Calculated properties

Li2PbGeS3Se (Cm) / LDA (remark: doubtful) / reciprocal of the direction-averaged inverse hole effective mass: 0.505 m0
Mg5S4Se (R3m, no. 160) / mTASK / reciprocal of the direction-averaged inverse hole effective mass: 0.856 m0
yttrium aluminum tungsten oxide YAlWO6 (P312, no. 149) / AK13 / reciprocal of the direction-averaged inverse hole effective mass: 2.243 m0
lutetium rhodium hydride LuRhH6 (R-3m, no. 166) / TASK / reciprocal of the direction-averaged inverse hole effective mass: 0.257 m0